DFT results

[PET-OMat-S (machine-learned potential)] Sc-Zr-Pd compound Sc₃ZrPd₂ (P4/mmm, No. 123), (110) slab, thickness t = 9.3 Å: surface energy = 1.11 J/m²
[PET-OMAD-S (machine-learned potential)] GaAl3N2P2 (P3m1), (11-20) surface, 5.2 Å film: surface energy = 0.84 J/m²
[PBEsol+SOC] sodium neodymium oxide NaNdO₂ (I4₁/amd, No. 141), (001) slab, thickness t = 5.3 Å: surface energy = 0.65 J/m²
[EAM (force field)] Zr-Pt-Cu-Al compound Zr₃PtCu₂Al₃ (P6̄2m, No. 189), (101̄0) slab, thickness t = 5.7 Å: surface energy = 1.85 J/m²
[PET-MAD-S 1.6 (machine-learned potential)] Cs-Sn-Bi compound CsSnBi (P6₃mc, No. 186), (101̄0) slab, thickness t = 11.9 Å: surface energy = 0.42 J/m²
[r2SCAN meta-GGA] zirconium tantalum carbide ZrTaC₂ (C2/m, No. 12), (010) slab, thickness t = 8.0 Å: surface energy = 3.40 J/m²
[r2SCAN meta-GGA] Ta2MoN3 (Pmc21), (110) surface, 8.2 Å film: surface energy = 2.33 J/m²
[HISS] Co2Pt4Ni3 (C2/m), (100) surface, 12.2 Å film (remark: doubtful: it includes the strain energy of another functional's geometry): surface energy = 1.66 J/m²
[DFT (PBEsol)] Ca-Au-Zn compound CaAuZn₃ (Cmcm, No. 63), (110) slab, thickness t = 10.2 Å: surface energy = 0.85 J/m²
[SevenNet-l3i5 (machine-learned potential)] Mg3IrCu2 (P-3m1), (10-10) surface, 7.6 Å film: surface energy = 1.19 J/m²
[rVV10] MgPbSe2 (C2/m), (100) surface, 4.0 Å film (remark: doubtful: it includes the strain energy of another functional's geometry): surface energy = 0.44 J/m²
[DFT (PBEsol)] Ti-Ta compound TiTa₈ (I4/mmm, No. 139), (100) slab, thickness t = 19.6 Å: surface energy = 2.78 J/m²